HfPtSe2Te2 in P3m1, neutral Pt vacancy, 24-atom cell, from the pure elements
functional: LDA
remark: doubtful: it includes the strain energy of another functional's geometry
defect formation energy: 3.13 eV

Sc3InN4 in Pmmm, neutral In vacancy, 32-atom cell, from the pure elements
functional: LDA
defect formation energy: 5.00 eV